GeAsSe (space group P2221) was studied in r2SCAN+rVV10, where its shear modulus equals 17 GPa and its Young's modulus equals 41 GPa.